Calculated properties

CaMoO3F2 in No. 9 by at 0 K, r2SCAN => largest clamped electro-optic coefficient 29.25 pm/V, maximum clamped electro-optic figure of merit n³r 197.1 pm/V, best-direction ratio of clamped n³r to the dielectric constant along the field 14.15 pm/V
KCN in No. 44 by at 0 K, r2SCAN => largest clamped electro-optic coefficient 2.37 pm/V, maximum clamped electro-optic figure of merit n³r 7.0 pm/V, best-direction ratio of clamped n³r to the dielectric constant along the field 1.63 pm/V
AgInSiS4 in No. 82 by at 0 K, r2SCAN => largest clamped electro-optic coefficient 6.07 pm/V, maximum clamped electro-optic figure of merit n³r 76.5 pm/V, best-direction ratio of clamped n³r to the dielectric constant along the field 8.80 pm/V
ferroelectric LiTaO3 in R3c by at 0 K, r2SCAN+rVV10 => largest clamped electro-optic coefficient 24.08 pm/V, clamped n³r along the optimal direction 243.3 pm/V, maximum clamped n³r/ε (ε along the applied field) 7.41 pm/V
fresnoite (Ba2TiSi2O8) by at 0 K, r2SCAN => largest clamped electro-optic coefficient 4.83 pm/V, maximum clamped n³r/ε (ε along the applied field) 2.08 pm/V, clamped n³r along the optimal direction 27.0 pm/V
LaWN3 in R3c by at 0 K, r2SCAN => largest clamped electro-optic coefficient 23.47 pm/V, maximum clamped electro-optic figure of merit n³r 878.7 pm/V, best-direction ratio of clamped n³r to the dielectric constant along the field 16.80 pm/V
RbBaIrH6 in No. 166 by at 0 K, the Pockels tensor => largest clamped electro-optic coefficient 0.00 pm/V, best-direction ratio of clamped n³r to the dielectric constant along the field 0.00 pm/V, maximum clamped electro-optic figure of merit n³r 0.00 pm/V
LiTaOF4 in No. 1 by at 0 K, r2SCAN => largest clamped electro-optic coefficient 117.37 pm/V, clamped n³r along the optimal direction 718.7 pm/V, maximum clamped n³r/ε (ε along the applied field) 16.68 pm/V
VO2F in No. 9 by at 0 K, r2SCAN => largest clamped electro-optic coefficient 99.10 pm/V, clamped n³r along the optimal direction 1374.1 pm/V, maximum clamped n³r/ε (ε along the applied field) 45.75 pm/V
CsKTlAsS3 in No. 1 by at 0 K, r2SCAN+rVV10 => largest clamped electro-optic coefficient 7.80 pm/V, clamped n³r along the optimal direction 71.3 pm/V, maximum clamped n³r/ε (ε along the applied field) 7.44 pm/V
CdVO2(PO4) in No. 1 by at 0 K, r2SCAN => largest clamped electro-optic coefficient 8.90 pm/V, clamped n³r along the optimal direction 63.5 pm/V, maximum clamped n³r/ε (ε along the applied field) 7.13 pm/V
LiAlTe2 in No. 122 by at 0 K, r2SCAN => largest clamped electro-optic coefficient 2.54 pm/V, clamped n³r along the optimal direction 33.3 pm/V, maximum clamped n³r/ε (ε along the applied field) 4.35 pm/V
LiScP2O7 in No. 4 by at 0 K, r2SCAN => largest clamped electro-optic coefficient 1.87 pm/V, maximum clamped n³r/ε (ε along the applied field) 1.22 pm/V, clamped n³r along the optimal direction 8.2 pm/V
Ca2ScNbO6 in R3 by at 0 K, LDA => largest clamped electro-optic coefficient 9.70 pm/V, maximum clamped electro-optic figure of merit n³r 99.1 pm/V, maximum clamped n³r/ε (ε along the applied field) 3.81 pm/V
rhombohedral BaTiO3 in R3m by at 0 K, r2SCAN+rVV10 => largest clamped electro-optic coefficient 32.74 pm/V, clamped n³r along the optimal direction 397.0 pm/V, maximum clamped n³r/ε (ε along the applied field) 11.56 pm/V
CaWN3 in No. 1 by at 0 K, PBEsol => largest clamped electro-optic coefficient 42.11 pm/V, maximum clamped electro-optic figure of merit n³r 1504.8 pm/V, maximum clamped n³r/ε (ε along the applied field) 53.26 pm/V
Be2B2O5 in No. 121 by at 0 K, r2SCAN => largest clamped electro-optic coefficient 0.69 pm/V, clamped n³r along the optimal direction 2.5 pm/V, maximum clamped n³r/ε (ε along the applied field) 0.49 pm/V
wurtzite ZnO in No. 186 by at 0 K, r2SCAN => largest clamped electro-optic coefficient 4.06 pm/V, clamped n³r along the optimal direction 37.6 pm/V, maximum clamped n³r/ε (ε along the applied field) 3.89 pm/V
Li3NbO4 in I-43m by at 0 K, r2SCAN => largest clamped electro-optic coefficient 1.24 pm/V, clamped n³r along the optimal direction 8.8 pm/V, maximum clamped n³r/ε (ε along the applied field) 0.51 pm/V
wurtzite ZnTe in No. 186 by at 0 K, r2SCAN+rVV10 => largest clamped electro-optic coefficient 4.16 pm/V, maximum clamped electro-optic figure of merit n³r 89.8 pm/V, best-direction ratio of clamped n³r to the dielectric constant along the field 8.73 pm/V
KGaAsH in No. 156 by at 0 K, r2SCAN => largest clamped electro-optic coefficient 2.20 pm/V, maximum clamped electro-optic figure of merit n³r 48.0 pm/V, best-direction ratio of clamped n³r to the dielectric constant along the field 5.03 pm/V
RbHIBr in Ima2 by at 0 K, r2SCAN+rVV10 => largest clamped electro-optic coefficient 4.39 pm/V, maximum clamped electro-optic figure of merit n³r 25.8 pm/V, best-direction ratio of clamped n³r to the dielectric constant along the field 3.13 pm/V
LiVMo3O12 in P1 by at 0 K, r2SCAN+rVV10 => largest clamped electro-optic coefficient 85.94 pm/V, maximum clamped electro-optic figure of merit n³r 1266.9 pm/V, best-direction ratio of clamped n³r to the dielectric constant along the field 24.28 pm/V
SrReN3 in R3c by at 0 K, r2SCAN => largest clamped electro-optic coefficient 12.19 pm/V, maximum clamped electro-optic figure of merit n³r 332.5 pm/V, best-direction ratio of clamped n³r to the dielectric constant along the field 16.29 pm/V